{"compound": "BaAgO2", "space_group": "P4/mmm", "method": "PBEsol+D3(BJ)", "N(E) within ~0.2 eV of EF [states/eV per atom]": 0.174, "Fermi-surface average of vF [10⁵ m/s]": 7.595}
{"compound": "trigonal GaSnSb", "space_group": "P3̄m1", "system": "+3% uniaxial deformation along [11̄00]", "method": "OFR2", "N(E) within ~0.2 eV of EF [states/eV per atom]": 0.030, "energy difference ΔE with respect to the unstrained lattice [meV atom⁻¹]": 5.869, "uniaxial stress σ (positive in tension) [GPa]": 1.974}